Calculated properties

r²SCAN predicts that v_Al-mediated Hf_Al diffusion in aluminum arsenide (charge state -2) has a migration energy (Em) for three-dimensional transport of 1.83 eV and a highest saddle-point energy for solute jumps of 0.53 eV.
r2SCAN+rVV10 with HSE06 band edges predicts that Cu vacancy in AgCuInGaTe4 (I-4) (in the growth that favours it most) has an E_form (EF at midgap) of -0.24 eV.
r²SCAN predicts that the (01-12) surface of Sr14Al8Ge3 (R-3) (ending in half a plane of Sr over Al, from the bulk band edges) has an EA of 2.79 eV.
r²SCAN predicts that the Zr₃Sb(1 0 0) surface (I-4, #82) (ZrSb-terminated, with Zr beneath) has a surface relaxation Δz of the outer Sb atoms (relative to the slab center, outward positive) of 0.09 Å and a surface relaxation Δz of the outer Zr atoms (relative to the slab center, outward positive) of -0.30 Å.
HSE06 gives a vacancy of Al next to interstitial H in wurtzite AlN (P63mc) (remark: another spin is within 0.1 eV) a net magnetic moment of the defect with charge +1 of 1 Bohr magnetons and a net magnetic moment of the defect with charge 0 of 2 Bohr magnetons.
r2SCAN+rVV10 gives ScTa2S6 (C2/m) a V/N of 20.7 Å³ per atom.
r²SCAN gives the Ni₄Ti₂HfSb₄(1 0 1) surface (I-42m, #121) (Sb-terminated, with Ni beneath, from the bulk band edges) an EA of 4.19 eV.
r²SCAN predicts that the CdCu₄Yb(1 1 0) surface (F-43m, #216) (terminated by a half-occupied layer of Cu, with YbCu₂Cd beneath) has a surface relaxation Δz of the outer Cu atoms (relative to the slab center, outward positive) of -0.24 Å.